Computed values

Calculations on a complex of a fluorine interstitial defect and a hydrogen interstitial defect in α-quartz SiO₂ in P3₂21, No. 154 (total spin moment of 1 μB in the -1 charge state and 0 μB in the -2 charge state) with HISS (remark: one charge is never the lowest (negative U); the pair isn't bound at some charges) yield a mass-weighted atomic displacement between the relaxed -1 and -2 charge states of 4.27 amu^½ Å and a maximum displacement of any atom between the q = -1 and q = -2 geometries of 0.45 Å.

Calculations on an O atom (bonded to 2 In and 1 Ga; 3.71 Å from the defect) at an O vacancy holding one H (charge +1; as H on metal; the missing O was bonded to 2 In and 2 Zn; nearest metals In at 2.2 Å, Zn at 2.3 Å, Zn at 3.2 Å, In at 3.3 Å and Ga at 3.5 Å) in underdense amorphous InGaZnO₄ of density 5.24 g/cm³ with r²SCAN (remark: such values missed their lab check; a learned potential made the glass; includes a lasting rearrangement of the glass) yield a ¹⁷O quadrupole coupling constant (C_Q) of 5.14 MHz and an asymmetry parameter η of the electric field gradient tensor of 0.75.